Computed values

largely disordered Tl3Ru on amorphous Al2O3 by r²SCAN with HSE06 band edges (remark: a learned potential made the glass; doubtful) → p-type SBH 4.373 eV
tetragonal AgInS<sub>2</sub>(101) on top of tetragonal MgGeP<sub>2</sub>(101) by r²SCAN+rVV10 with HSE06 band edges (remark: this method missed its lab check) → valence band offset ΔE<sub>v</sub> (positive if lower in MgGeP<sub>2</sub>) -0.02 eV, conduction band offset ΔE<sub>c</sub> (positive if lower in MgGeP<sub>2</sub>) -0.65 eV
cubic TiRe(110) on top of trigonal SrMg<sub>2</sub>N<sub>2</sub>(0001) by r²SCAN+rVV10 (remark: this method failed a lab check: work of separation) → interfacial work of separation 1.90 J/m2
tetragonal Nb<sub>5</sub>Si<sub>3</sub>(110) on top of orthorhombic Ca<sub>2</sub>Al<sub>2</sub>O<sub>5</sub>(010) by r²SCAN+rVV10 (remark: this method failed a lab check: work of separation) → interfacial work of separation 2.18 J/m2
Ti<sub>2</sub>AlC in contact with InGaP<sub>2</sub>(110) by DFT (r2SCAN) → interfacial energy γ -0.32 J/m2
cubic CdS(110) on top of tetragonal AlGaAs<sub>2</sub>(112) [zincblende (110)], lattice match 2 by r²SCAN+rVV10 (remark: not checked against measurements) → valence band offset ΔE<sub>v</sub> (positive if lower in AlGaAs<sub>2</sub>) -1.06 eV, conduction band offset ΔE<sub>c</sub> (positive if lower in AlGaAs<sub>2</sub>) -0.92 eV
cubic K<sub>3</sub>OI(110) on top of monoclinic Ta<sub>2</sub>O<sub>5</sub>(100) by r²SCAN+rVV10 → interfacial work of separation 1.22 J/m2, closest atomic contact across the interface 1.80 Å, interfacial dipole -3.74 eV
NaNbO<sub>3</sub>/LaScO<sub>3</sub> interface on KNbO<sub>3</sub>(001) by a dielectric-dependent hybrid+SOC → valence band offset ΔE<sub>v</sub> (positive if lower in LaScO<sub>3</sub>) 0.027 eV, computed energy gap of NaNbO<sub>3</sub> 3.134 eV, computed energy gap of LaScO<sub>3</sub> 6.197 eV